DFT results

wurtzite CdSe (P63mc), Er on Cd's site | DD-RSH-CAM | dNN(Er–Se) at q = +1 2.71 Å | Er off-site displacement, q = +1 0.05 Å